With HSE06 hybrid DFT, we obtain for substitutional Sb at a Si dangling-bond site back-bonded to three N atoms near the SiO₂/Si₃N₄ interface (d_int = 6.8 Å (in a-Si₃N₄, from interface #1)) (remark: one site in one model; a metastable level; the defect moves or rebonds away from this site; this method missed its lab check) a transition level above valence band of amorphous Si3N4 (-1/-2) of 2.52 eV.